Al5 Cu1(110) surface [Pmmm], 4.5 Å film
functional: MACE-MPA-0 (machine-learned potential)
E_surf: 0.72 J m⁻²

Co4 Ti5 W1(110) surface [P4/mmm], 8.5 Å film
functional: r2SCAN+rVV10
E_surf: 2.43 J m⁻²

Ca1 O3 Ti1(101̄1) surface [R3̄], 13.1 Å film
functional: PET-OMAD-S (machine-learned potential)
E_surf: 1.00 J m⁻²

Ba1 Bi2 Mn2(100) surface [I4/mmm], 4.5 Å film
functional: HSE12
remark: not the ground state; doubtful: it includes the strain energy of another functional's geometry
E_surf: 0.62 J m⁻²